Calculated properties

At the DFT (r2SCAN) level, Cr₃MoC₂N₂ in Fmm2 shows a ρ_calc of 7.26 g cm⁻³, a formation energy with respect to competing phases of 224 meV/atom, a cohesive energy of 5.36 eV per atom and a Fermi-level density of states of 0.42 per eV per atom.
According to DFT (r2SCAN), Ca₁₅EuO₃₂ in Amm2 has a ρ_calc of 3.62 g cm⁻³, a formation energy with respect to competing phases of 115 meV/atom and a cohesive energy of 4.67 eV per atom.
According to DFT (r2SCAN), Co3NiSi4 in P1 has a ρ_calc of 6.75 g cm⁻³, a formation energy with respect to competing phases of 57 meV/atom, a cohesive energy of 5.11 eV per atom and a Fermi-level density of states of 0.35 per eV per atom.
At the r2SCAN+rVV10 level, Hf2Be2PbTe2 in Cmmm shows a ρ_calc of 9.75 g cm⁻³, a formation energy with respect to competing phases of 101 meV/atom, a cohesive energy of 4.65 eV per atom and a Fermi-level density of states of 0.45 per eV per atom.